First-principles data

At the PET-OMAD-S (machine-learned potential) level, CsCl-type PdIn (+3% biaxial strain in the (111) plane) shows a volume of 17.8 Å^3/atom.
According to SevenNet-0 (machine-learned potential), Ni2O3 in Cmcm has a volume of 8.9 Å^3/atom.